Calculated properties

AM05 run on Hf2CN (space group P4/nmm), (110) surface, 4.6 Å film (remark: doubtful: it includes the strain energy of another functional's geometry) finished: surface energy per unit area = 1.99 J/m2
LDA run on sodium chromate (space group I-42m), (100) face, 13.8 Å thick film (remark: doubtful: it includes the strain energy of another functional's geometry) finished: surface energy per unit area = 0.31 J/m2
r2SCAN run on Sc4NiCu2Ga intermetallic (space group R-3m), (11-20) face, 4.5 Å thick film finished: surface energy per unit area = 1.34 J/m2
HSE06 run on CaLaPdAu intermetallic (space group F-43m), (110) face, 7.6 Å thick film (remark: doubtful: it includes the strain energy of another functional's geometry) finished: surface energy per unit area = 0.77 J/m2
HSE06 run on MgIn3Sn2 (space group Cmmm), (010) surface, 21.4 Å film (remark: doubtful: it includes the strain energy of another functional's geometry) finished: surface energy per unit area = 0.33 J/m2
PET-OMat-S (machine-learned potential) run on Ru2CoNiGe4 (ruthenium cobalt nickel germanide) (space group Cm), (010) face, 9.3 Å thick film finished: surface energy per unit area = 1.52 J/m2
r2SCAN run on Fe2PtAl3 intermetallic (space group P4/mmm), (110) face, 8.2 Å thick film (remark: doubtful: it includes the strain energy of another functional's geometry) finished: surface energy per unit area = 1.65 J/m2
HSE06 run on H2KNiO5P (space group Pmn2_1), (100) face, 11.0 Å thick film finished: surface energy per unit area = 0.46 J/m2